Q: What does PBEsol on rescaled r²SCAN geometries give for C trapped at a vacancy of Si in NiSi (space group Pnma) (carbon with 5 Ni in its first coordination shell) (remark: not checked against measurements)?
A: The binding energy of interstitial C to the vacancy (positive if they attract, without zero-point energy) is 1.75 eV and the binding energy of interstitial C to the vacancy (positive if they attract, with zero-point energy from r2SCAN) is 1.79 eV.